compound, theory, remark, migration activation energy Em of interstitial(cy) W parallel to [11-2-2] [eV]
tungsten diffusion along the (11-23)[1-100] symmetric tilt grain boundary in hexagonal close-packed ruthenium, RPBE, the same calculation in r2SCAN missed its lab check; may depend on the cell's width, 1.45